Calculations on cubic SrTiO3 (space group Pm-3m) (at 2 GPa) with DFT-PBEsol (remark: doubtful) yield a frequency of the lowest Γ-point optical mode (negative values denote imaginary frequencies) of 23.74 cm^-1. Calculations on orthorhombic Mo₂P₃F₃ (space group Cmmm) (at 1.5 gigapascals) with DFT-r2SCAN yield a D(E) averaged from about 0.2 eV below to about 0.2 eV above E_F of 0.385 states/eV per atom.